Simulation summary

Formula, Symmetry, Case, Method, Remark, Result, expt.
"P63/mmc Mg(0001) on Pnma IrSi(101), fit 4", -, -, r2SCAN+rVV10, -, work of separation 2.57 J/m²; shortest distance across 2.62 Å; contact potential -1.35 eV, -
TiAl3(001) (I4/mmm) deposited on NaCl(100) (Fm-3m), -, -, r2SCAN+rVV10 with HSE06 band edges, this method failed a lab check: a barrier's change between two metals on one substrate, electron barrier 1.20 eV; hole barrier 5.49 eV, -
TaO2(100) (P42/mnm) deposited on Lu2O3(110) (Ia-3), -, -, r2SCAN+rVV10 with HSE06 band edges, this method failed a lab check: a barrier's change between two metals on one substrate, electron barrier 1.88 eV; hole barrier 3.83 eV, -
Fm-3m BaSe(100) on Ia-3 Lu2O3(100), -, -, r2SCAN+rVV10, -, work of separation 1.32 J/m²; shortest distance across 2.49 Å; interface dipole 0.938 eV, -
"InGaSb (In content 31.25%)/InAlSb (In content 25%) heterojunction, (001) orientation, at the in-plane lattice constant of In0.125Al0.875Sb", -, -, HSE06 with spin–orbit coupling, -, electron barrier from the first layer into the second 0.774 eV; hole barrier from the first layer into the second 0.335 eV; calculated first layer's gap 0.299 eV; calculated second layer's gap 1.41 eV, -
alumotantite (aluminium tantalate), -, -, r²SCAN, -, net magnetic moment 0.0 μB per atom, -
W(110) (Im-3m)/BN(110) (F-43m) interface, -, -, r2SCAN+rVV10, this method failed a lab check: work of separation, work of separation 3.36 J/m², -
Y5Si3(10-10) (P63/mcm)/NdS(100) (Fm-3m) interface, -, -, r2SCAN+rVV10, -, work of separation 1.40 J/m²; shortest distance across 2.75 Å; contact potential 0.491 eV, -
TiSe2–1L SnSe interface, -, -, r2SCAN+rVV10, -, unrelaxed work of separation 0.393 J/m²; spacing 3.10 Å; work function of the contact 5.52 eV; change of vacuum level on adding the sheet -0.665 eV, -
Sb3Hf gate on a-HfO2, -, -, r2SCAN with HSE06 band edges, a learned potential made the glass; doubtful, hole barrier 3.68 eV, -
HfIr3(111) (Pm-3m) deposited on 4H SiC(11-20), -, -, r2SCAN+rVV10 with HSE06 band edges, this method failed a lab check: a barrier's change between two metals on one substrate, electron barrier 1.27 eV; hole barrier 1.87 eV, -
tellurium trioxide (TeO3), Cmcm, -, r2SCAN+rVV10, -, density 5.51 g/cm³; energy above competing phases 42 meV/atom; cohesive energy 3.73 eV/atom, TeO3 (amorphous): density 5075 kg/m³
W(110) in contact with HfO2(001) (tetragonal zirconia type), -, -, r2SCAN+rVV10, -, spacing 1.71 Å, -
Al2 Ga1 Ir5 Zn2, P4/mmm, partner: Cu(111), "a learned potential, on a structure that it relaxed and DFT didn't", -, "work of adhesion to Cu(111) by a learned potential, on a structure that it relaxed and DFT didn't 4.23 J/m²; wetting ratio with Cu(111) by a learned potential, on a structure that it relaxed and DFT didn't 1.18", -
Mg2GeO4, Fd-3m, "partner: Ag(111), face: (1 1 1)", r2SCAN+rVV10, -, work of adhesion to Ag(111) by r2SCAN+rVV10 1.02 J/m²; wetting ratio with Ag(111) by r2SCAN+rVV10 0.43; energy of the interface with Ag(111) by r2SCAN+rVV10 2.52 J/m², -
TiSb2(101) (I4/mcm)/BP(110) (F-43m) interface, -, -, r2SCAN+rVV10, this method failed a lab check: work of separation, work of separation 2.06 J/m², -